Simulation summary

Calculations on the reaction Ru(CH3CH)* → Ru* + CH3CH* on Ru(10-11) with harmonic transition-state theory on optB88-vdW//rev-vdW-DF2 (remark: the same calculation in rev-vdW-DF2 missed its lab check on barriers; an earlier saddle may be higher) yield a 200 °C forward rate constant, log10(k/s⁻¹) of 10.3, a 300 °C forward rate constant, log10(k/s⁻¹) of 10.8, a 400 °C forward rate constant, log10(k/s⁻¹) of 11.1 and a log10 k_b (s⁻¹ per site, unit coverages) at 300 °C of 8.0.
Calculations on MoCl2(ads) → MoCl(ads) + Cl(ads) on Mo(110) at a Cl precoverage of 7.1 nm⁻² (in-plane cell area 1.12 nm²) with harmonic transition-state theory on RPBE//rev-vdW-DF2 (remark: the layer rearranges into a higher form than its reference, and a lower one may exist; the saddle has no imaginary mode on a rigid slab) yield a 200 °C forward rate constant, log10(k/s⁻¹) of 6.5, a 300 °C forward rate constant, log10(k/s⁻¹) of 7.6, a 400 °C forward rate constant, log10(k/s⁻¹) of 8.3 and a log10 k_b (s⁻¹ per site, unit coverages) at 300 °C of 7.7.
Calculations on the reaction Rh(acac)3* → Rh(CH3C(O)CHC(CH2)O)(acac)2* + H* on Rh(111) precovered with 3.8 NH per nm² (1.57 nm² cell, acac: acetylacetonate) with harmonic transition-state theory on r²SCAN+rVV10//rev-vdW-DF2 (remark: the same calculation in rev-vdW-DF2 missed its lab check on clean surfaces' barriers; the slab's lower magnetic state isn't used; may be too fast, as any rise to the separated fragments isn't counted) yield a 200 °C forward rate constant, log10(k/s⁻¹) of 9.6, a 300 °C forward rate constant, log10(k/s⁻¹) of 10.4 and a 400 °C forward rate constant, log10(k/s⁻¹) of 10.9.